Within r²SCAN+SOC, hexagonal MoCo5 [No. 189] (remark: doubtful) is found to have a net magnetization of 1.09 Bohr magnetons per atom. Within r²SCAN, MnPdTe4 [P2/m] is found to have a net magnetization of 0.50 Bohr magnetons per atom. tetragonal Ru2Co4PtGeSi4 [No. 107] was studied in r²SCAN, where its net magnetization equals 0.29 Bohr magnetons per atom. Within PBEsol+SOC, tetragonal FeCo2Ni [No. 99] is found to have a net magnetization of 1.57 Bohr magnetons per atom. Within TM, the (001) facet of tetragonal Ti4VN4 [No. 87] (film thickness 6.3 Å) is found to have a net magnetization of 0.11 Bohr magnetons per atom. The (110) facet of tetragonal IrCoGa2 [No. 123] (film thickness 6.3 Å) was studied in r²SCAN+rVV10, where its net magnetization equals 0.37 Bohr magnetons per atom. Within HSE06, the (100) facet of tetragonal Mn4Co3Ni [No. 139] (film thickness 6.0 Å) is found to have a net magnetization of 2.73 Bohr magnetons per atom. Within rVV10, a 2D form of rhombohedral CrMn3Te8 [No. 166] (2-layer) is found to have a net magnetization of 0.93 Bohr magnetons per atom. Within HSE06, the (100) facet of orthorhombic GdPd2Si [No. 62] (film thickness 7.3 Å) is found to have a net magnetization of 1.89 Bohr magnetons per atom. The (111) facet of L12 Fe3Ni (film thickness 8.0 Å) was studied in r²SCAN, where its net magnetization equals 2.29 Bohr magnetons per atom. Within PBEsol, the (11-20) facet of rhombohedral Ru2Ni3Cu2 [No. 160] (film thickness 3.9 Å) is found to have a net magnetization of 0.20 Bohr magnetons per atom. Within WC, orthorhombic EuIrPt [No. 74] is found to have a net magnetization of 2.21 Bohr magnetons per atom. Within LDA, a sheet of MnS2 [P63mc] (2 layers) is found to have a net magnetization of 0.88 Bohr magnetons per atom. Sn2MnTe4 [C2/m] was studied in HSE12, where its net magnetization equals 0.58 Bohr magnetons per atom. Within r²SCAN, monoclinic CoFe2Se4 [No. 12] is found to have a net magnetization of 0.66 Bohr magnetons per atom. The (010) facet of orthorhombic CrIr5 [No. 65] (film thickness 5.7 Å) was studied in HSE06, where its net magnetization equals 0.21 Bohr magnetons per atom.